Calculated properties

When an O atom (bonded to 1 In, 1 Ga and 2 Zn; to 1 In, 1 Ga and 1 Zn without the defect; 3.99 Å from the defect) at interstitial H (charge +1; as a hydroxyl; nearest metals Zn at 2.3 Å, Zn at 2.4 Å, Ga at 2.5 Å, Ga at 2.8 Å and In at 3.2 Å) in amorphous InGaZnO₄ generated with a cooling rate of 270 K/ps is calculated with HSE06 on r2SCAN geometries (remark: such values missed their lab check; a learned potential made the glass), the ¹⁷O QCC (C_Q) is 3.93 MHz.